Density: theory against experiment

ZnSb2O6 (P42/mnm): measured: 6.73 g/cm³ (ordoñezite, calculated from X-ray cell); 6.64 g/cm³ (ordonezite); 6.75 g/cm³ (tetragonal, C4 type) | calculated: HSE06 6.62 g/cm³; r²SCAN+rVV10 6.65 g/cm³; PBE 6.32 g/cm³; r2SCAN 6.6 g/cm³; derived from the RPA on the volume (on r²SCAN's orbitals) 6.62 g/cm³; PBEsol 6.518 g/cm³
Tl4SnSe4 (P21/c): measured: 7.56 g/cm³ (monoclinic, calculated from X-ray cell, X-ray density) | calculated: r²SCAN+rVV10 7.54 g/cm³
Ca2BeSi2O7 (P-421m): measured: 3.113 g/cm³ (gugiaite); 3.03 g/cm³ (gugiaite) | calculated: r2SCAN 3.12 g/cm³; revTPSS 3.09 g/cm³; r²SCAN+rVV10 3.15 g/cm³
KHoO2 (R-3m): measured: 6.11 g/cm³ (α-NaFeO2 type, powder, directly measured, not X-ray density) | calculated: r2SCAN 6.22 g/cm³; r²SCAN+rVV10 6.29 g/cm³; r²SCANh 6.25 g/cm³
α'-Sr2SiO4 (Pnma): measured: 4.5 g/cm³ (orthorhombic, 298 K) | calculated: r²SCAN+rVV10 4.63 g/cm³; HSE06 4.54 g/cm³; r2SCAN 4.56 g/cm³
Gd2Te3 (Pnma): measured: 7.7 g/cm³ (orthorhombic, 298 K) | calculated: r2SCAN 7.39 g/cm³; r²SCAN+rVV10 7.53 g/cm³; PBEsol 7.811 g/cm³
CsCl-type CsAu (Pm-3m): measured: 7.065 g/cm³ (CsCl type) | calculated: r²SCANh 6.94 g/cm³; r2SCAN 6.992 g/cm³; HSEsol 7.28 g/cm³; HSE06 6.51 g/cm³; PBE0 6.55 g/cm³; PBE 6.55 g/cm³
YbAgSe2 (P212121): measured: 7.64 g/cm³ (orthorhombic, AgErSe2 type, X-ray density) | calculated: r²SCAN+rVV10 7.62 g/cm³